* MgZnCl4 (P2/m): PBEsol+D3 (remark: without LO-TO splitting) highest Γ-point phonon frequency 357 cm-1
* Al2Se3 (R-3c), on the lattice of Al2S3: GW (G0W0@PBE) calculated band-gap energy 2.41 eV; vs measured: unstrained Al2Se3 (wurtzite, P63mc): band gap = 3.1 eV (298 K)